Compound  Symmetry  System  Functional  Remark  Result
Ba2CN2Cl2  #12  fixed Eu2CN2Cl2 cell  r²SCAN  -  hole mass (harmonic mean over directions) 3.754 m_e
PdTl2F3I  #38  -  mBJ  doubtful  hole mass (harmonic mean over directions) 1.489 m_e
CuKRb2Cs2Sb2  #166  biaxially strained by +1% in the (10-10) plane  r²SCAN  doubtful  hole mass (harmonic mean over directions) 1.719 m_e
AuPF6  #15  -  LDA  doubtful  hole mass (harmonic mean over directions) 4.906 m_e
Sc2MgS4  #166  strained +5.4% in shear between [11-20] and [1-100]  rev-vdW-DF2  -  hole mass (harmonic mean over directions) 1.654 m_e; energy relative to the unstrained cell 3.088 meV/atom; shear stress 0.778 GPa
Al2Se3  #109  -  PBEsol  -  hole mass (harmonic mean over directions) 0.516 m_e; shear modulus (Hill average) 15.08 GPa; Young's modulus (Hill average) 37.86 GPa; elastic constant C11 66.19 GPa; elastic constant C12 11.92 GPa
ZnSeO4  #88  fixed ZnMoO4 cell  r²SCAN  -  hole mass (harmonic mean over directions) 2.716 m_e
C3H12AlN  #160  under 3 GPa pressure  PBEsol+D3(BJ)+SOC  doubtful  hole mass (harmonic mean over directions) 1.897 m_e